First-principles data

Ge₃Sn₃N₈ (space group Pm, #6); PBEsol; volume 14.2 Å³ per atom
GeC2O6 (space group C222); MACE-MPA-0 (machine-learned potential); volume 10.8 Å³ per atom